First-principles data

compound, space group, case, functional, result, measured
HfIrPtAu, "Pmmm, #47", -, r²SCAN, theoretical density 19.42 g/cm3; mean NN distance 2.795 Å; unit cell dimension a 3.863 Å; b 4.040 Å; cell length c 4.178 Å; mean distance between the hafnium site and the 12 closest atoms 2.849 Å, -
rock-salt CaO, Fm-3m, -2% biaxial strain in the (110) plane, r²SCAN, theoretical density 3.445 g/cm3; mean NN distance 2.357 Å; smallest first-neighbour distance of oxygen 2.357 Å; maximum first-shell bond length around oxygen 2.395 Å; strain along the (110) plane normal 1.204 %, "unstrained CaO (cubic, Fm-3m): density = 3.34 g/cm³ (298 K)"
TiSTe, "C2/m, #12", -, r2SCAN+rVV10, "theoretical density 4.689 g/cm3; mean NN distance 2.535 Å; unit cell dimension a 13.57 Å; b 3.483 Å; cell length c 6.222 Å; ∠(a, c) of the conventional cell 90.87 deg", -
ScYAuAg, "F-43m, #216", -, r²SCAN, theoretical density 8.461 g/cm3; mean NN distance 3.035 Å; unit cell dimension a 7.009 Å; mean distance between the scandium site and the 8 closest atoms 3.035 Å, -